DFT results

Calculations on the Cl_{C}–B_{Si} center in 4H-SiC (ground-state configuration in each charge state) with HSE (remark: not checked against measurements) yield a transition level above the valence band top at a hydrostatic volume change of -1.5% (+1/0) of 2.539 eV, a transition level above the valence band top at a hydrostatic volume change of +1.5% (+1/0) of 2.500 eV, a transition level above the valence band top at -2% biaxial strain in the (001) plane (+1/0) of 2.498 eV, a transition level above the valence band top at +2% biaxial strain in the (001) plane (+1/0) of 2.341 eV, a transition level above the valence band top at -1% strain under uniaxial stress along [100] in the most favourable orientation (+1/0) of 2.471 eV and a transition level above the valence band top at +1% strain under uniaxial stress along [100] in the most favourable orientation (+1/0) of 2.459 eV.
With HSE, we obtain for V_{Zn} in zinc-blende ZnTe (ground-state configuration in each charge state) (remark: the spin is unsure; not checked against measurements) a transition level above the valence band top at a hydrostatic volume change of -1.5% (0/-1) of 0.301 eV, a transition level above the valence band top at a hydrostatic volume change of +1.5% (0/-1) of 0.453 eV, a transition level above the valence band top at -2% biaxial strain in the (001) plane in the most favourable orientation (0/-1) of 0.301 eV, a transition level above the valence band top at -1% strain under uniaxial stress along [110] in the most favourable orientation (0/-1) of 0.335 eV and a transition level above the valence band top at +1% strain under uniaxial stress along [110] in the most favourable orientation (0/-1) of 0.378 eV.